DFT results

Ga4PAs3 (Amm2) (on the lattice of In4PAs3) was studied in PET-OMat-S (machine-learned potential), where its lowest optical phonon frequency at Γ (imaginary shown as negative) equals 65.87 cm^-1.